Within r²SCAN, ordered Sn₀.₂₅Si₀.₇₅O₂ (C2/m) (remark: doubtful: it includes the strain energy of another functional's geometry) is found to have a formation energy of -2.58 eV/atom.
Within GGA-PBEsol, cubic Laves phase SrPd₂ (with the lattice vectors of SrRh₂) is found to have a mean NN distance of 2.852 Å and an average distance from the Pd site to its 6 nearest neighbors of 2.697 Å.
Within GGA-PBE, PdNi₃Ag₂Sn₂ (Pm) (+0.75% (010) biaxial strain) is found to have a DOS within ~0.2 eV of E_F of 0.593 states/eV per atom, an energy difference ΔE with respect to the unstrained lattice of 0.639 meV/atom and an average in-plane stress (tensile positive) of 1.058 GPa.
Within HSE06@PBE, YInAlN₃ (Imm2) (at p = 16 GPa) is found to have a calculated band gap of 2.93 eV.
Within MACE-MPA-0 (machine-learned potential), YInAl₂O₆ (R32) (remark: without LO-TO splitting) is found to have an ω_max(Γ) of 708 cm-1.
In4Sb3P (P-43m) was studied in LDA (remark: without LO-TO splitting), where its ω_max(Γ) equals 284 cm-1.
KCuCl₃ (Pm-3m) was studied in optB88-vdW, where its DOS within ~0.2 eV of E_F equals 0.335 states/eV per atom.
TaVSi2 (R-3m) was studied in revPBE (remark: doubtful: it includes the strain energy of another functional's geometry), where its formation energy equals 0.00 eV/atom.
Within GGA-PBE, V3Ta3C4 (P-3m1) (at 5 GPa) is found to have a DOS within ~0.2 eV of E_F of 0.553 states/eV per atom, a spin polarization near E_F of 4.24 % and a largest single-site spin moment (m_max) of 0.733 μ_B.
Hf2SnSiO8 (I-4m2) (-1.5% biaxial strain in the (110) plane) was studied in r²SCAN, where its (110) out-of-plane strain equals 1.837 %.
Within GGA-PBE, Ag2Co2AlGaO6 (Pmm2) (-1.2% biaxial strain in the (001) plane) (remark: not the ground state) is found to have a unit-cell edge length a of 3.313 Å, a cell parameter along the b axis of 3.799 Å, a lattice constant c of 10.98 Å, a ρ_calc of 6.324 g/cc, a mean NN distance of 1.997 Å and a shortest center-to-vertex distance in the Ga coordination polyhedron of 1.903 Å.
Experimentally, YAlO3 (Pnma) at ambient pressure has a density of 5.37 g/cm³ (298 K, Ce-activated). Within GGA-PBEsol, YAlO₃ (R-3) (at p = 2 GPa) is found to have a unit-cell edge length a of 5.195 Å, a lattice constant c of 14.23 Å, a ρ_calc of 4.909 g/cc, a mean NN distance of 1.963 Å, a shortest center-to-vertex distance in the Y coordination polyhedron of 2.159 Å and a longest Y–X distance (X = first-shell neighbor) of 2.360 Å.
Within r²SCAN, TaNb₂N₃ (C2/m) (at p = 5 GPa) is found to have a cell volume per atom of 10.6 Å³ per atom.
Within MACE-MPA-0 (machine-learned potential), Rb₄VS₄ (P-43m) is found to have a bulk modulus B of 9 GPa.
Within LDA, Hf₃SnO₈ (Pmm2) is found to have a calculated band gap of 2.49 eV.
Cu4BiAs3S4 (Pm) was studied in RPBE+D3 (remark: doubtful: the average over energy may be far from the value at the Fermi level itself, and can even change the other way), where its DOS within ~0.4 eV of E_F equals 0.121 states/eV per atom.
In₄ScAlN₆ (P3m1) was studied in GGA-PBEsol (remark: without LO-TO splitting), where its ω_max(Γ) equals 739 cm-1.
ordered Mg₀.₂₅Cd₀.₂₅Zn₀.₅S (P3m1) (+1% (0001) biaxial strain) was studied in r²SCAN, where its energy difference ΔE with respect to the unstrained lattice equals 1.605 meV/atom and its average in-plane stress (tensile positive) equals 1.165 GPa.
Within HSE06@PBE, GeSi2N4 (Pm) (+1.5% biaxial strain in the (100) plane, other dimensions held) is found to have a calculated direct band gap of 4.745 eV.
Within GGA-PBE, NaLiO (P6₃/mmc) is found to have a unit-cell edge length a of 3.336 Å, a lattice constant c of 6.781 Å, a ρ_calc of 2.334 g/cc and a mean NN distance of 2.139 Å.
Within PBE+D4, ordered GaTe₀.₂₅Se₀.₅S₀.₂₅ (P3m1) (0% unlike-species pairs, P3m1 ordering) (remark: doubtful: it includes the strain energy of another functional's geometry) is found to have an energy relative to the P3m1 ordering with 25% unlike pairs of 0.126 meV/atom.
wurtzite GaAs (P6₃mc) (+0.75% uniaxial deformation along [0001]) was studied in PW91, where its energy difference ΔE with respect to the unstrained lattice equals 0.459 meV/atom and its applied uniaxial stress (σ > 0 for tension) equals 0.960 GPa.
Within GGA-PBEsol, Sr₂TiSnO₆ (Fm-3m) (at p = 4.5 GPa) is found to have a calculated direct band gap of 3.164 eV.
ordered Hf₀.₅Ti₀.₅Ge (Pmn2₁) was studied in PET-OMAD-S (machine-learned potential) (remark: without LO-TO splitting), where its ω_max(Γ) equals 280 cm-1.
Ag₂CuSn (Pmn2₁) (+4.5% shear, axes [001] and [100]) was studied in GGA-PBEsol, where its mean NN distance equals 2.779 Å, its shortest center-to-vertex distance in the Sn coordination polyhedron equals 2.769 Å and its longest Sn–X distance (X = first-shell neighbor) equals 2.971 Å.
Within PET-OMAD-S (machine-learned potential), SrGa₂ (P6/mmm) is found to have a lowest ω_opt(Γ) (< 0 if imaginary) of 80.76 cm-1.
Within PBE+D3(BJ), Al4Se3S (P3m1) (on the lattice of Ga4Se3S) is found to have a directional harmonic mean hole mass ⟨1/m_h*⟩⁻¹ of 0.413 mₑ.
Within LAK, RuZr2N3 (P-3m1) is found to have a DOS within ~0.2 eV of E_F of 0.329 states/eV per atom.
B₂NP (P3m1) (at p = 4 GPa) was studied in GFN1-xTB (tight binding), where its cell volume per atom equals 9.4 Å³ per atom.
Within GGA-PBE, Ti₂MoWCN (Imm2) (+0.5% (001) biaxial strain) is found to have a cell volume per atom of 12.7 Å³ per atom.
Within GGA-PBE, K₂BiNbO₆ (Fm-3m) (at p = 2 GPa) (remark: doubtful) is found to have a directional harmonic mean hole mass ⟨1/m_h*⟩⁻¹ of 1.491 mₑ.
In the lab, unstrained Mn0.50Zn0.50 (alloy, β1, CsCl type, Pm-3m) shows an ordered moment of 3.4 μB (for Mn, canted, total Mn moment, neutron diffraction). Within WC, MnZn (Pm-3m) (+1% (110) biaxial strain) is found to have a DOS within ~0.2 eV of E_F of 0.504 states/eV per atom, a Fermi-surface average of v_F of 2.910 10⁵ m/s, a spin polarization near E_F of -31.53 %, a largest single-site spin moment (m_max) of 2.912 μ_B, an energy difference ΔE with respect to the unstrained lattice of 1.825 meV/atom and an average in-plane stress (tensile positive) of 2.633 GPa.